| Formula | Space group | Theory | Result |
|---|---|---|---|
| MgSc<sub>5</sub>CuNi<sub>5</sub> | Cm, monoclinic | DFT-r2SCAN | electronic density of states near the Fermi level (within about 0.4 eV) 0.623 states/eV per atom; ΔE<sub>mix</sub> vs. Immm MgSc<sub>5</sub>Cu<sub>6</sub> and Immm MgSc<sub>5</sub>Ni<sub>6</sub> 0.825 meV per atom |
| MgNi<sub>4</sub>Zn | F-43m, cubic | DFT (LDA) | electronic density of states near the Fermi level (within about 0.4 eV) 0.948 states/eV per atom |